{"compound": "NH overlayer on Ru(101̄5)", "system": "1.35 nm² surface supercell", "method": "rev-vdW-DF2", "remark": "at best metastable in rev-vdW-DF2", "average formation energy per adsorbate at a coverage of 15.5 nm⁻², relative to gas-phase NH₃ and H₂ [eV]": 0.17}